[r²SCAN molecular dynamics] F-modified Mo(110) (3.6 F nm⁻² added to the bare surface), recoil ejection of Mo from the surface, single MD trajectory, 8.331 eV outward normal recoil of Mo (10 Mo-Mo, 1 Mo-F surface bonds, depth 1.43 Å below the top atom), cell area 0.84 nm², 0 K: greatest force pulling the Mo back = 3.98 eV/Å, rise of the Mo at the greatest force = 0.84 Å, angle of its flight from the normal (as the Mo comes clear) = 35 degrees, kinetic energy of its lateral motion (as the Mo comes clear) = 0.18 eV, kinetic energy of the slab (as the Mo comes clear) = 0.53 eV, largest displacement in the slab (as the Mo comes clear) = 0.23 Å